Task: estimate the r²SCAN+rVV10 result for a C atom (in C7H17HfN2O2; bonded to 2 H, N and C; one of 2 alike) of the adsorbed product of the step O-Hf(NEtMe)3* + HCOOH → O-Hf(NEtMe)2(O2CH)* + HNEtMe (earlier: Hf(NEtMe)4 binds at O-H and loses NEtMe as HNEtMe) on α-cristobalite SiO₂(101) with 4.9 Q³ silanols/nm² (adsorbate coverage of 0.61 per nm²) (remark: the product may have lower forms).
Answer: C-H bond length (min) 1.09 Å, length of the longest carbon–hydrogen bond 1.10 Å, d_C-N 1.47 Å, interatomic distance between bonded C atoms 1.52 Å and height above the topmost non-hydrogen atom of the adsorbate-free surface 1.8 Å